Simulation summary

Crystal  Symmetry  Case  Theory  Remark  Result
zircon-type HfSiO4  -  Zn dopant on a Hf site, charge -1, spin 1/2, about Cs symmetry, nucleus: O with 1 Si at 1.62 Å, 1 Hf at 2.16 Å and 1 Zn at 2.16 Å, 2.59 Å from the atom with the most spin  PBEsol on HSE06 geometries  this charge is never the stable one  ¹⁷O hyperfine coupling (Axx + Ayy + Azz)/3 -3.26 MHz; anisotropic ¹⁷O hyperfine coupling constant b (A∥ = a + 2b) -3.40 MHz; ¹⁷O quadrupole coupling constant 3.22 MHz; Voronoi atomic spin population ρ 0.024 electrons
TiSi2  Cmcm  free-standing 4.96 nm thick (010) film, 36 atomic layers, both faces Si-terminated and cut 1.99 Å above the next Ti layer  r²SCAN  -  geometry-optimised interlayer separation (layers 1 and 2 from the top) 2.103 Å; geometry-optimised interlayer separation (layers 2 and 3 from the top) 0.449 Å; geometry-optimised interlayer separation (layers 3 and 4 from the top) 1.637 Å
clean Mo(110) surface  -  N atom (in C2H6N; bonded to 2 C, and to 2 Mo of the surface; one of 2 alike) of the adsorbed product of the step Ti(NMe2)3* → Ti(NMe2)2* + NMe2* (earlier: Ti(NMe2)4 dissociates at its bond to NMe2), adsorbate coverage of 0.89 per nm²  r2SCAN ΔSCF on r2SCAN+rVV10 geometries  not checked against measurements; the product may have lower forms  N 1s BE shift vs. N bonded to 2 C and Ti in Ti(NMe2)4(g) (adsorbate-free surface WF added) 0.23 eV; initial-state part of the N 1s shift (relative to N bonded to 2 C and Ti in gaseous Ti(NMe2)4, after adding the adsorbate-free surface's work function) 2.43 eV; final-state (screening) part of the N 1s shift (relative to N bonded to 2 C and Ti in gaseous Ti(NMe2)4, after adding the adsorbate-free surface's work function) -2.20 eV
the reaction H2O* + Cl* → HCl* + OH* on Ru(0001) precovered with 5.9 Cl per nm²  -  1.02 nm² cell  r2SCAN+rVV10//rev-vdW-DF2  not checked against measurements  energy change of the surface reaction, each species adsorbed on its own 1.30 eV
amorphous SiO2 with 4.1 OH per nm²  -  band of the antisymmetric Mo-Cl stretch of Cl bonded to Mo (one mode per cell) at the reacting site before the step O-H* + (O)2MoCl3* → (O)3MoCl2* + HCl (earlier: MoCl5 binds at O-H and loses Cl as HCl, then the grafted group loses Cl as HCl to another O-H), 1.5 nm² cell  r2SCAN+rVV10  not checked against measurements; one small patch, and a learned potential made the glass; noisy force constants; less sure, as it couples to atoms that were held  IIR per cell (E ⊥ surface) 4.5 km/mol
non-crystalline Al2O3 with F, in reconstructed form  -  recoil ejection of F from the surface, individual trajectory of fluorine recoiling perpendicularly outward from 1.58 Å below the slab's highest atom, initial kinetic energy 9.44 eV, 2 F–Al bonds to the surface, 0 K, 1.11 nm² cell  r2SCAN molecular dynamics  a learned potential made the glass  out-of-plane kinetic energy of the fluorine atom at 60.2 fs 1.44 eV
N-precovered (7.2 atoms/nm²) Si termination of tetragonal WSi2(112) with one H adatom added  -  supercell area of 1.24 nm²  r2SCAN+rVV10//rev-vdW-DF2  the same calculation in rev-vdW-DF2 missed its lab check on clean surfaces; the surface itself rearranges  formation energy referenced to gas-phase H2 -0.65 eV; coverage-induced change in adsorption energy from the clean surface (positive if weaker) 0.03 eV
SiO2/4H-SiC (polar faces)  -  C atom (bonded to 1 N at 1.58 Å and 3 Si at 1.90 to 2.04 Å; bonded to the added N; 1.3 Å into the 4H-SiC from the interface at the Si face (0001) of 4H-SiC) at a Si dangling bond (backed by three C) with N in place of the Si (charge 0; 1.1 Å into the 4H-SiC from the interface at the Si face (0001) of 4H-SiC) in a stack  HSE06  one small model of the interface  q_C (IAO, ground state) -0.62 e
a shorted capacitor of monoclinic (P21/c) HfO2 (001) between RuAl(110) electrodes  -  8 cation planes thick, clamped to the polar phase's lattice, twofold axis a along the polar phase's long axis, CsCl-type RuAl strained to fit the film, abrupt single-domain model, planes counted from an interface, mean of both sides  r2SCAN+rVV10  not checked against measurements  g(EF) for cation layer 1 0.0705 per eV per cation; g(EF) for cation layer 2 0.0033 per eV per cation; g(EF) for cation layer 3 0.00021 per eV per cation; g(EF) for cation layer 4 1.3e-05 per eV per cation
aqueous Al-O scission with H3PO4 as the etching species (Al(OH)2(H2O)-OAl(OH)2(H2O) cluster for Al2O3)  -  3 additional explicit water molecules, 1 M etchant, pathway in which the metal first binds the incoming group  r2SCAN-D4/SMD//B3LYP-D4  this method missed its lab check; the metal has fewer neighbors than in many solids, so may react far more easily than its film; the metal may hold too few waters; ωB97M-V's barriers on metals are below measured ones; forms with a further bridge, which can be much lower, were left out  common logarithm of the transition-state theory (TST) rate per bond per second in 1 molar etchant at 25 °C 4.8
interfacial Y in the Cu(111)/Al2O3(0001) coincidence interface (alpha polymorph of Al2O3, Al-terminated)  -  minimum-energy site, areal solute density 1/0.72 nm⁻², commensurate 13:4 surface cells, θ = 13.9°, ε(Al2O3) = -4.2%, -4.2%  r²SCAN  an idealized interface, with no sites tried inside the Al2O3; a lower, rearranged form isn't counted  shortest Y-O distance from the solute 2.39 Å; shortest Y-Cu distance from the solute 2.88 Å; shortest Y-Al distance from the solute 3.01 Å; Bader charge of solute Y 1.83 e; Voronoi volume of the Y solute 15.2 Å3
amorphous oxide with a metal composition of In:Ga:Zn = 1:4:1  -  O atom (bonded to 2 Ga and 1 Zn; 3.82 Å from the defect) at an O vacancy (charge +2; the missing O was bonded to 1 In, 1 Ga and 1 Zn; nearest metals Ga at 2.4 Å, Zn at 2.6 Å, In at 2.6 Å, Ga at 2.8 Å and Ga at 2.9 Å)  r²SCAN  not checked against measurements; a learned potential made the glass; without the cell's charged background, about 0.2 eV higher per unit of positive charge; with the core hole its sign may differ  initial-state O 1s core-level binding energy shift relative to the O average in the defect-free film -0.05 eV; O 1s binding energy shift in the initial-state approximation, relative to the same atom without the defect 0.33 eV
AlN  -  Sc dopant on an Al site complexed with a Be dopant on an Al site, charge +1, spin 1, about C1 symmetry, nucleus: Al with 4 N at 1.87 to 1.90 Å, 1.89 Å from the atom with the most spin  HSE06  -  aluminum-27 nuclear quadrupole coupling eQV_zz/h 5.00 MHz; nuclear quadrupole coupling asymmetry η 0.30; Voronoi atomic spin population ρ -0.002 electrons; Ns↑ − Ns↓ in the atom's PAW sphere -0.003 electrons; p contribution to the site's PAW-sphere spin magnetisation -0.005 electrons; Nd↑ − Nd↓ in the atom's PAW sphere 0.004 electrons
bare Ge(100), with buckled dimers (p(2×2))  -  band of the N-C stretch of CH3 bonded to N (mixed with the N-C stretch of CH2 bonded to C and N; rock of CH3 bonded to C; the highest in wavenumber of 3 such; one mode per cell) at the reacting site after the step Hf(NEtMe)4 → Hf(NEtMe)3* + NEtMe*, 1.3 nm² cell  r2SCAN+rVV10  not checked against measurements; the product may have lower forms  IIR per cell (E ⊥ surface) 0.1 km/mol
amorphous oxide with a metal composition of In:Ga:Zn = 3:2:1  -  O atom (neighbours Ga at 1.85 Å (which has 3 O), Zn at 1.93 Å (4 O), In at 2.11 Å (5 O); 3.3 Å from the defect) at an O vacancy holding one H (charge 0; as H on metal; the missing O was bonded to 2 In, 1 Ga and 1 Zn; nearest metals Zn at 1.9 Å, Ga at 2.0 Å, In at 2.5 Å, In at 3.0 Å and In at 3.6 Å)  HSE06 on r2SCAN geometries  a learned potential made the glass; it may ionize in a larger cell; this form is never the stable one in HSE06  Ns↑ − Ns↓ in the atom's PAW sphere 0.013 electrons; p spin population ρp inside the atom's PAW sphere 0.045 electrons
In-Zn-O in the amorphous phase (In:Zn at. ratio 1:5)  -  O atom (bonded to 4 Zn at 1.91 to 2.03 Å), quenched sample no. 3, free of defects  r2SCAN with semicore states  such values missed their lab check; a learned potential made the glass  ¹⁷O C_Q -2.61 MHz